## Mo3CrCN3 in P3m1
revTPSS results
density of states within about 0.4 eV of the Fermi level: 0.455 states/eV per atom

## titanium molybdenum tantalum sulfide (TiMo2TaS8) in #25, neutral missing molybdenum atom (site 2 of 2), 24-site supercell
r2SCAN+D3(BJ) results
density of states within about 0.4 eV of the Fermi level: 0.482 states/eV per atom

## Ga2NAs in R3m, S substituting for N, 25% S
AM05 results
density of states within about 0.4 eV of the Fermi level: 0.160 states/eV per atom

## Nb2SC MAX phase, boron-for-carbon substitution, 1-in-8 replacement
DFT (PBE) results
density of states within about 0.4 eV of the Fermi level: 0.418 states/eV per atom

## W2IrPt intermetallic in #25, neutral missing platinum atom, 32-site supercell
DFT (PBE) results
density of states within about 0.4 eV of the Fermi level: 0.633 states/eV per atom

## HfPtSe2Te2 in #156, neutral native tellurium interstitial, 24-site supercell
DFT-LDA results
density of states within about 0.4 eV of the Fermi level: 0.359 states/eV per atom

## hcp Ag in P63/mmc
DFT (PBEsol) results
density of states within about 0.4 eV of the Fermi level: 0.284 states/eV per atom

## TiTaSi4 in F222, Nb substituting for Ta, 16.7% Nb
DFT (PBE) results
density of states within about 0.4 eV of the Fermi level: 0.283 states/eV per atom